Formula & Case & Functional & Remark & Result \\
\hline
CH4* decomposition into CH3* and H* on ruthenium (0001) precovered with 6.9 CH3 nm⁻² & slab area 1.02 × 10⁻¹⁴ cm² per cell & rev-vdW-DF2 & this method missed its lab check on clean surfaces' barriers & activation barrier relative to the adsorbed reactant 0.76 eV; reverse activation barrier from the separately adsorbed products 0.54 eV; transition-state energy relative to the gas-phase reactant 0.60 eV; ΔEa,app (covered − clean), with gas-phase reference states 0.08 eV \\
elementary step Al(CH3)* → Al* + CH3* on the (111) surface of molybdenum & - & RPBE//rev-vdW-DF2 & - & activation barrier relative to the adsorbed reactant 0.20 eV \\